{"compound": "Ti2NbPd8", "space_group": "P-1", "system": "Cu substituting for Pd (site 1 of 4), 1 in 24", "method": "MACE-MPA-0 (machine-learned potential)", "substitution energy [eV]": 0.7}